DFT results

formula & system & theory & remark & core-level Ta 4f7/2 binding energy (from the Fermi level, calibrated to one measured line) [eV] \\
\hline
distorted, bare (100) slab of cubic TaN & surface Ta atom (bonded to 5 N, and to Br of the adsorbate; 0.5 Å below the adsorbate-free surface's top heavy atom) beside reacted HBr (split into Br (on Ta) and H (on Ta)), adsorbate coverage of 0.65 per nm² & RPBE ΔSCF on r2SCAN+rVV10 geometries & its lab check passed, but had no case like this; the thin slab distorts; the surface is metastable, as it has a lower form; the slab is probably too thin, so it may be 0.4 eV off; its calibration, in a metal, may not carry over; other products may be lower & 23.83 \\